Simulation summary

[rSCAN] KLaIrO₄ [I4mm]: computed band gap = 0.0 eV
[DFT-PBEsol] HfW₂MoN₄ [P3̄m1], +1.2% isotropic strain within the (112̄0) plane: computed band gap = 0.0 eV
[DFT-PBEsol] hexagonal-diamond Ge, uniaxially strained by -1.5% along [112̄0]: computed band gap = 0.0 eV
[PBE0] TiSn2SiO8 [P3m1]: computed band gap = 5.6 eV
[DFT-HSE06] ZrTiSe2Te2, sheet: computed band gap = 0.0 eV
[DFT-PBEsol] Ca₂SbPO₆ [Fm3̄m]: computed band gap = 2.0 eV
[rev-vdW-DF2] In₃P₂As [Pmm2], -2% isotropic strain within the (001) plane (remark: doubtful: the gap is so narrow that the bands may be crossed or inverted): computed band gap = 0.1 eV
[PBE+D3(BJ)] In₂AlN₂Sb [P3m1]: computed band gap = 0.0 eV